{"compound": "Ti/GaN (10-10)", "method": "r2SCAN", "γ_int [J/m^2]": -2.10}
{"compound": "Zr2Si/diamond (001)", "method": "r2SCAN", "γ_int [J/m^2]": 3.58}